Crystal; Symmetry; Case; Functional; Remark; Result; experimental value
B2 rhodium aluminide; Pm3̄m; -; LDA; -; electronic DOS in a window of about ±0.4 eV centered on the Fermi energy 0.357 states/eV per atom; -
ordered KSn₀.₅Ge₀.₅As₀.₅Sb₀.₂₅P₀.₂₅; Cm; superlattice, 1/1 stacking; r2SCAN; -; hole eff. mass (directional harmonic avg.) 0.411 m_e; -
MoSi2-type Ti2Zn; I4/mmm; -; HSE06; doubtful: it includes the strain energy of another functional's geometry; E_f -0.2 eV per atom; -
palladium silicide; Fm3̄m; -; r2SCAN; -; "ρ 8.682 g/cm^3; mean NN distance 2.464 Å; cell length a 5.691 Å; mean interatomic distance between palladium and its 10 nearest neighbouring atoms 2.693 Å"; Pd2Si (hexagonal): density = 9.462 g/cm³ (large cell with 96 formula units, X-ray density)
Ni2Ga2Al; P-3m1; -; r2SCAN-L; -; electronic DOS in a window of about ±0.4 eV centered on the Fermi energy 0.276 states/eV per atom; -
TiPt2S6; R-3; -; HSE06+D3; -; volume 20 Å³/atom; -
HfTiFe8Zn2; P-4m2; 1 + 1 superlattice; PBEsol; doubtful; "electronic DOS in a window of about ±0.4 eV centered on the Fermi energy 0.818 states/eV per atom; spin polarization near EF -2.04 %; largest local spin magnetic moment μ_spin 1.589 μ_B"; -
Sc₃Pt₂; P3̄m1; -; OFR2; -; calculated band gap Eg 0.0 eV; -